Calculated properties

Rh (elemental rhodium) (Fm$\bar{3}$m, No. 225), substitutional Zr (Rh site) at the 1/2⟨110⟩ dislocation of edge character, b = 1/2⟨110⟩, line direction ⟨112⟩, slip plane (111), defect spacing of 9.3 Å along the line by r²SCAN on PBEsol geometries (remark: this method missed its lab check in other metals) → binding energy to the dislocation (positive if they attract) 0.75 eV
substitutional C (Si site) at the (101) twin boundary of NiSi in the MnP structure, solute concentration per unit boundary area: 0.99 nm⁻² by LAK + Landauer transport (remark: the same calculation in r2SCAN missed its lab check on pure metals' clean boundaries; a lower structure may exist; may not be converged) → specific resistance added to the clean boundary's 0.58 fΩ m², specific resistance 2.33 fΩ m², mean electron reflection probability 59.0 %, Landauer conductance per area 0.2532 ×10¹⁵ S/m²
Ru (elemental ruthenium) (P6$_{3}$/mmc, No. 194), Ge_Ru at the (0001) I1 stacking fault by RPBE on r²SCAN geometries (remark: not checked against measurements; the reference site may not be converged) → segregation energy (on the site nearest the fault plane, negative if bound) -0.305 eV
an isolated pair of neutral Sn and Ir atoms, lowest electronic state found, head-on collision, by centre-of-mass energy by scalar-relativistic LDA (remark: not checked against measurements) → distance of closest approach (at 300 eV) 0.998 Å, distance of closest approach (at 1000 eV) 0.751 Å, distance of closest approach (at 3000 eV) 0.554 Å
Ni diffusion along the Σ9 (114)[1-10] symmetric tilt grain boundary in bcc W by RPBE (remark: the same calculation in r2SCAN missed its lab check) → activation energy including any defect formation (along [1-10]) 1.80 eV
gaseous IrCl3(OH), name: trichloro(hydroxo)iridium by ωB97M-V//ωB97X-D3(BJ) → electronic energy of the doublet relative to the quartet 0.15 eV
methylated amorphous SiO2 (a model of SiOCH), with 2.8 Si-CH3 and 1.4 OH per nm², methylsilane adsorbed, 1.45 nm² cell by transition-state theory on ωB97M-V//r²SCAN+rVV10 (remark: not checked against measurements; one patch of a glass that a learned potential made; the slab may have a lower form) → Arrhenius activation energy of molecular desorption (250 °C) 0.33 eV, log10 of the rate constant of molecular desorption in s⁻¹ (150 °C) 11.0, log10 of the rate constant of molecular desorption in s⁻¹ (250 °C) 11.8, log10 of the rate constant of molecular desorption in s⁻¹ (350 °C) 12.3, log10 of the rate constant of molecular desorption in s⁻¹ (450 °C) 12.6
gas-phase reaction between RhCl3 and SiCl3 yielding RhCl2 and SiCl4 by abstraction by PBE0-D3(BJ)//ωB97X-D3(BJ) (remark: the same calculation in ωB97M-V missed its lab check on activation energies; a ground state's spin is unsure) → activation enthalpy at 298 K (from separated reactants, doublet path) -36.9 kJ/mol
fluorinated bixbyite In$_{2}$O$_{3}$(111), F areal density 3.4 × 10¹⁴ cm⁻², reaction In(hfac)* + F* + Hhfac(g) → In(hfac)2* + HF(g) at a top In atom (originally bonded to 3 O and 3 F), 1.78 nm² surface cell by ωB97M-V//r²SCAN+rVV10 (remark: not checked against measurements; a state may be metastable) → reaction energy of the ligand's uptake 0.19 eV
gas-phase dissociative electron attachment e⁻ + TaF5(NMe3) → TaF5⁻ + NMe3 by PBE0-D3(BJ)//ωB97X-D3(BJ) (remark: not checked against measurements) → thermochemical threshold energy at 0 K 0.23 eV
HCl adsorption on chlorinated rutile-phase TiO$_{2}$(110) (2.6 Cl_t and 2.6 Cl_br per nm²), molecular adsorption, coverage 0.87 nm⁻² by RPBE-D3//r²SCAN+rVV10 (remark: not checked against measurements; depends on the slab's thickness) → adsorption energy (negative if bound) -0.42 eV
substitutional Cl at the Nb site 1.2 Å below the Si-terminated NbSi$_{2}$(10$\bar{1}$2) surface, Cl does not stay on-site when relaxed by r²SCAN+rVV10 on rescaled rev-vdW-DF2 geometries (remark: the same calculation in rev-vdW-DF2 missed its lab check on pure metals; a host atom moved far off its site; metastable, as the impurity lies lower away from the site) → substitution energy (Cl taken from gaseous HCl minus ½ H2, Nb returned to solid Nb) 2.00 eV, segregation energy (from the like site 4.1 Å deep, negative if this site is favored) -4.06 eV